Q: What does HSE06 + SOC give for the junction between GaP and AlAs₀.₁₈₇₅P₀.₈₁₂₅ grown on GaP(001)?
A: The conduction band offset of AlAs₀.₁₈₇₅P₀.₈₁₂₅ with respect to GaP is -0.619 eV, the valence band offset of GaP with respect to AlAs₀.₁₈₇₅P₀.₈₁₂₅ is 0.430 eV, the computed bandgap of GaP is 2.218 eV and the computed bandgap of AlAs₀.₁₈₇₅P₀.₈₁₂₅ is 2.029 eV.

Q: What does HSE06 + SOC give for the junction between In₀.₈₁₂₅Al₀.₁₈₇₅As₀.₈₇₅Sb₀.₁₂₅ and AlAs₀.₄₃₇₅Sb₀.₅₆₂₅ grown on InP(001)?
A: The conduction band offset of AlAs₀.₄₃₇₅Sb₀.₅₆₂₅ with respect to In₀.₈₁₂₅Al₀.₁₈₇₅As₀.₈₇₅Sb₀.₁₂₅ is 0.847 eV, the valence band offset of In₀.₈₁₂₅Al₀.₁₈₇₅As₀.₈₇₅Sb₀.₁₂₅ with respect to AlAs₀.₄₃₇₅Sb₀.₅₆₂₅ is 0.107 eV, the computed bandgap of In₀.₈₁₂₅Al₀.₁₈₇₅As₀.₈₇₅Sb₀.₁₂₅ is 0.525 eV and the computed bandgap of AlAs₀.₄₃₇₅Sb₀.₅₆₂₅ is 1.480 eV.

Q: What does a dielectric-dependent hybrid + SOC give for the junction between K₀.₅Ag₀.₅NbO₃ and CaHfO₃ grown on SrTiO₃(001) (remark: this method failed a lab check: barrier for electrons)?
A: The conduction band offset of CaHfO₃ with respect to K₀.₅Ag₀.₅NbO₃ is 3.371 eV.

Task: estimate the a dielectric-dependent hybrid + SOC result for the junction between β-Al₀.₅In₀.₂₅Ga₁.₂₅O₃ and β-In₀.₂₅Ga₁.₇₅O₃ grown on β-In₀.₂₅Ga₁.₇₅O₃(010).
Answer: conduction band offset of β-In₀.₂₅Ga₁.₇₅O₃ with respect to β-Al₀.₅In₀.₂₅Ga₁.₂₅O₃ -0.427 eV, computed bandgap of β-Al₀.₅In₀.₂₅Ga₁.₂₅O₃ 5.067 eV and computed bandgap of β-In₀.₂₅Ga₁.₇₅O₃ 4.747 eV

Task: estimate the HSE06 + SOC result for the junction between InP and In₀.₆₂₅Ga₀.₃₇₅As₀.₅P₀.₅ grown on InP(001).
Answer: conduction band offset of In₀.₆₂₅Ga₀.₃₇₅As₀.₅P₀.₅ with respect to InP -0.126 eV, valence band offset of InP with respect to In₀.₆₂₅Ga₀.₃₇₅As₀.₅P₀.₅ -0.278 eV, computed bandgap of InP 1.384 eV and computed bandgap of In₀.₆₂₅Ga₀.₃₇₅As₀.₅P₀.₅ 0.980 eV

Task: estimate the HSE06 + SOC result for the junction between AlAs₀.₂₅Sb₀.₇₅ and In₀.₁₈₇₅Al₀.₂₅Ga₀.₅₆₂₅Sb grown on GaSb(001).
Answer: conduction band offset of In₀.₁₈₇₅Al₀.₂₅Ga₀.₅₆₂₅Sb with respect to AlAs₀.₂₅Sb₀.₇₅ -0.082 eV, valence band offset of AlAs₀.₂₅Sb₀.₇₅ with respect to In₀.₁₈₇₅Al₀.₂₅Ga₀.₅₆₂₅Sb -0.493 eV, computed bandgap of AlAs₀.₂₅Sb₀.₇₅ 1.380 eV and computed bandgap of In₀.₁₈₇₅Al₀.₂₅Ga₀.₅₆₂₅Sb 0.806 eV

Task: estimate the HSE06 + SOC result for the junction between MgSe₀.₉₃₇₅Te₀.₀₆₂₅ and Hg₀.₃₇₅Mg₀.₆₂₅S₀.₉₃₇₅Se₀.₀₆₂₅ grown on InP(001).
Answer: conduction band offset of Hg₀.₃₇₅Mg₀.₆₂₅S₀.₉₃₇₅Se₀.₀₆₂₅ with respect to MgSe₀.₉₃₇₅Te₀.₀₆₂₅ -1.063 eV, valence band offset of MgSe₀.₉₃₇₅Te₀.₀₆₂₅ with respect to Hg₀.₃₇₅Mg₀.₆₂₅S₀.₉₃₇₅Se₀.₀₆₂₅ 0.114 eV, computed bandgap of MgSe₀.₉₃₇₅Te₀.₀₆₂₅ 3.183 eV and computed bandgap of Hg₀.₃₇₅Mg₀.₆₂₅S₀.₉₃₇₅Se₀.₀₆₂₅ 2.234 eV

Q: What does a dielectric-dependent hybrid + SOC give for the junction between β-Al₁.₅In₀.₅O₃ and β-Al₀.₂₅Ga₁.₇₅O₃ grown on β-Ga₂O₃(010)?
A: The conduction band offset of β-Al₀.₂₅Ga₁.₇₅O₃ with respect to β-Al₁.₅In₀.₅O₃ is -0.580 eV, the computed bandgap of β-Al₁.₅In₀.₅O₃ is 6.079 eV and the computed bandgap of β-Al₀.₂₅Ga₁.₇₅O₃ is 5.240 eV.